{"compound": "C8H10CdClN5O2S2", "space_group": "No. 4", "method": "r²SCAN+rVV10", "minimum cadmium–nitrogen bond distance d_min [angstrom]": 2.30, "minimum hydrogen–chlorine bond distance d_min [angstrom]": 2.30}
{"compound": "Ag4PdBa7", "space_group": "No. 8", "method": "r2SCAN", "minimum barium–palladium bond distance d_min [angstrom]": 3.17, "minimum barium–silver bond distance d_min [angstrom]": 3.31}
{"compound": "C8H11N3O4Zn", "space_group": "No. 2", "method": "r²SCAN+rVV10", "minimum nitrogen–hydrogen bond distance d_min [angstrom]": 1.01, "minimum carbon–hydrogen bond distance d_min [angstrom]": 1.08, "minimum carbon–oxygen bond distance d_min [angstrom]": 1.26, "minimum carbon–nitrogen bond distance d_min [angstrom]": 1.33, "minimum zinc–oxygen bond distance d_min [angstrom]": 2.04}
{"compound": "BaCoPuSe3", "space_group": "Cmcm", "method": "r²SCAN+rVV10", "minimum cobalt–selenium bond distance d_min [angstrom]": 2.48, "minimum plutonium–selenium bond distance d_min [angstrom]": 2.86, "minimum barium–selenium bond distance d_min [angstrom]": 3.27}